First-principles data

Sc12ZnIn3 (P4/mmm), Sn substituting for In (site 2 of 2), 1 in 6
functional: DFT-r2SCAN
density of states within about 0.4 eV of the Fermi energy: 1.394 states/eV per atom

Ga2Pt4Sr (P42/mnm, no. 136), neutral vacancy on the Sr sublattice, 28 atoms per supercell
functional: DFT-PBEsol
density of states within about 0.4 eV of the Fermi energy: 0.369 states/eV per atom

Ti2Ir6B (P4/mmm), neutral B vacancy, 36-atom cell
functional: DFT-PBEsol
density of states within about 0.4 eV of the Fermi energy: 0.381 states/eV per atom

Sc4Sb2AsTe (P2/m, no. 10)
functional: HSE12s
density of states within about 0.4 eV of the Fermi energy: 0.267 states/eV per atom

ZnRhSb (F-43m, no. 216), neutral vacancy on the Zn sublattice, 24 atoms per supercell
functional: HISS
density of states within about 0.4 eV of the Fermi energy: 0.415 states/eV per atom

TiAl2 (I41/amd), Sn substituting for Ti, 1 in 8
functional: r2SCAN+SOC
density of states within about 0.4 eV of the Fermi energy: 0.489 states/eV per atom

PdTaTiHf (P4mm, no. 99), Ti-site W, 1-in-8 replacement
functional: DFT-r2SCAN
density of states within about 0.4 eV of the Fermi energy: 0.859 states/eV per atom

YZn2Al2 (I4/mmm), In substituting for Al, 10% In
functional: GAM
density of states within about 0.4 eV of the Fermi energy: 0.264 states/eV per atom